With r²SCAN+rVV10, we obtain for the HfSe₂(0001)/ZnSb(001) interface a work of separation of 0.274 J/m², a shortest distance across of 3.59 Å and an interface dipole of 0.573 eV. Calculations on the Ag₂SeO₄(011)/InP(110) interface with r²SCAN+rVV10 yield a work of separation of 1.14 J/m², a shortest distance across of 2.18 Å and an interface dipole of -0.00421 eV. With r²SCAN+rVV10, we obtain for the Tm₂O₃(110)/InF₃(10-14) interface a work of separation of 2.76 J/m², a shortest distance across of 2.07 Å and an interface dipole of -2.74 eV. Calculations on the IrO₂(110)/ZnRh₂O₄(100) interface with r²SCAN+rVV10 (remark: this method failed a lab check: work of separation) yield a work of separation of 2.77 J/m².